| formula | symmetry | system | theory | calculated largest gap near E<sub>F</sub> [eV] | calculated ε(lowest unoccupied) − ε(highest occupied) [eV] | net spin magnetic moment per cell [μ_B] | highest spin moment of any atom [μ_B] |
|---|---|---|---|---|---|---|---|
| Ag2TeS3 | Cc | Mn substituting for Ag (site 1 of 2), 1 in 12 | HSE06 hybrid DFT | 0.558 | 0.476 | 4 | 4.353 |